Computed values

HSE06 hybrid DFT run on manganese phosphorus trisulfide [C2/m, monoclinic], neutral interstitial H atom, 30-atom simulation cell (remark: doubtful) finished: net spin moment of the cell = 0.500 μB, largest spin moment on one atom = 4.258 μB
DFT (PBEsol) run on ordered Si2.5Ge0.5N4 [Pm, monoclinic], neutral interstitial F atom, 28-atom simulation cell (remark: doubtful: the cell isn't fully relaxed) finished: net spin moment of the cell = 0.269 μB, largest spin moment on one atom = 0.040 μB
DFT (PBE) run on Li2ClI [R-3m], neutral I vacancy, 28-atom cell finished: net spin moment of the cell = 1 μB, largest spin moment on one atom = 0.008 μB
HSE06 hybrid DFT run on GeSi2N4 [P2_1/m, monoclinic], neutral Si-site vacancy (site 2 of 2), 28-atom simulation cell (remark: doubtful) finished: net spin moment of the cell = 4 μB
DFT (PBEsol) run on cubic SrTiO3 [Pm-3m], neutral Sr vacancy, 35-atom cell finished: net spin moment of the cell = 1.981 μB, largest spin moment on one atom = 0.109 μB
r2SCANh+D4 run on In8O11N [P1, triclinic], intermediate defect pair finished: net spin moment of the cell = 2 μB, largest spin moment on one atom = 0.697 μB
SCAN run on InGaO3 [R3c, rhombohedral], In-site Cd, with 25% cadmium finished: net spin moment of the cell = 1 μB, largest spin moment on one atom = 0.103 μB
DFT (PBE) run on ferroelectric LiNbO3 [R3c], neutral Li vacancy, 40-atom cell finished: net spin moment of the cell = 1 μB, largest spin moment on one atom = 0.094 μB
rVV10 run on WMo3Te8 [P-6m2], neutral Te vacancy (site 1 of 4), 36-atom cell finished: net spin moment of the cell = 2 μB, largest spin moment on one atom = 0.538 μB
HSE06 hybrid DFT run on WMoTe4 [P-3m1], Bi substituting for Te (site 3 of 4), 1 in 24 (remark: doubtful) finished: net spin moment of the cell = 1 μB
r2SCAN+D3(BJ)-ATM run on β-diantimony tetroxide [C2/c, monoclinic], Sb-site Ge (4-fold site), substituted fraction x = 1/12 finished: net spin moment of the cell = 1 μB, largest spin moment on one atom = 0.136 μB
PBE+D3 run on CdZnSiO4 [I2_12_12_1, orthorhombic], Si-site In, substituted fraction x = 1/4 (remark: doubtful) finished: net spin moment of the cell = 1 μB
DFT (PBEsol) run on MnZnAl4Te8 [P1, triclinic], neutral interstitial Al, 28-atom simulation cell finished: net spin moment of the cell = 9 μB, largest spin moment on one atom = 3.948 μB
DFT-LDA run on scheelite-type CaZnF4, neutral Zn-site vacancy, 24-atom simulation cell finished: net spin moment of the cell = 2 μB, largest spin moment on one atom = 0.144 μB
DFT (PBE) run on ordered Li2S0.5Se0.5 [R-3m, rhombohedral], S-site N, substituted fraction x = 1/4 (remark: doubtful: the moment doesn't fit the electron count, so bands are partly filled on this k-mesh) finished: net spin moment of the cell = 0.892 μB, largest spin moment on one atom = 0.406 μB
DFT (PBEsol) run on ordered Hf0.25Ti0.75O2 [Immm, orthorhombic], Ti-site Ta (site 2 of 2), substituted fraction x = 1/9 (remark: doubtful) finished: net spin moment of the cell = 0.359 μB, largest spin moment on one atom = 0.057 μB
r2SCAN meta-GGA run on antimony selenoiodide [Pnma, orthorhombic], I-site Te, substituted fraction x = 1/8 finished: net spin moment of the cell = 1 μB, largest spin moment on one atom = 0.393 μB
DFT (PBEsol) run on ordered InAs0.5Sb0.5 [P3m1, trigonal], Sb-site Sn (site 1 of 3), substituted fraction x = 1/9 (remark: doubtful) finished: net spin moment of the cell = 0.303 μB, largest spin moment on one atom = 0.024 μB
DFT (PBEsol) run on ordered Cd0.5Zn0.5O [Pmm2, orthorhombic], neutral Zn-site vacancy, biaxial ε∥ = +1%, (100) plane in the ordered lattice's basis, cell size 32 atoms (remark: doubtful: the moment doesn't fit the electron count, so bands are partly filled on this k-mesh) finished: net spin moment of the cell = 1.63 μB, largest spin moment on one atom = 0.177 μB
PW91 run on Al6PAs5 [P3m1, trigonal], neutral As-site vacancy (site 4 of 5), 48-atom simulation cell (remark: doubtful: the moment doesn't fit the electron count, so bands are partly filled on this k-mesh) finished: net spin moment of the cell = 0.778 μB, largest spin moment on one atom = 0.189 μB
r2SCAN+rVV10 run on wurtzite cadmium sulphide, Cd-site Au, substituted fraction x = 1/18 finished: net spin moment of the cell = 1 μB, largest spin moment on one atom = 0.236 μB
r2SCAN meta-GGA run on MgO [Fm-3m], P substituting for O, 1 in 16 finished: net spin moment of the cell = 1 μB, largest spin moment on one atom = 0.315 μB
DFT (PBE) run on PbSb2O6-type strontium metaantimonate [P-31m, trigonal], neutral Sb-site vacancy, 27-atom simulation cell finished: net spin moment of the cell = 5 μB, largest spin moment on one atom = 0.627 μB
r2SCAN meta-GGA run on corundum-type indium(III) oxide, In-site Mo, substituted fraction x = 1/16 finished: net spin moment of the cell = 2.926 μB, largest spin moment on one atom = 1.660 μB